First-principles data

## MoW<sub>6</sub>V<sub>3</sub> (P-1)
r²SCAN results
states at the Fermi level per eV per atom of its element (V 3d): 0.59
states at the Fermi level per eV per atom of its element (W 5d): 0.25
states at the Fermi level per eV per atom of its element (Mo 4d): 0.30

## Ru<sub>5</sub>FeSc<sub>2</sub>Si<sub>2</sub> (P4/mbm)
r²SCAN results
states at the Fermi level per eV per atom of its element (Sc 3d): 0.28
states at the Fermi level per eV per atom of its element (Fe 3d): 0.27
states at the Fermi level per eV per atom of its element (Ru 4d): 0.81
states at the Fermi level per eV per atom of its element (Si 3p): 0.16